{"formula": "CdPa₂O₆", "sg": "P-31m", "xc": "HSE", "formation energy from the elements [eV per atom]": -3.04}